First-principles data

Formula, System, Functional, Remark, Quadrupole coupling C_Q of ¹⁷O [MHz]
low-density non-crystalline InGaZnO4 (mass density 4.75 g/cm³), "O atom (bonded to 1 In and 2 Ga; 2.91 Å from the defect) at an O vacancy holding one H (charge -1; as H on metal; the missing O was bonded to 1 In, 1 Ga and 2 Zn; nearest metals Zn at 1.7 Å, Ga at 2.0 Å, Zn at 2.3 Å, In at 2.5 Å and Zn at 3.2 Å)", LAK on r2SCAN geometries, "such values missed their lab check; a learned potential made the glass; it may ionize in a larger cell; metals trap two of the electrons, and in HSE06 such forms are almost never as stable as charge +1", 5.76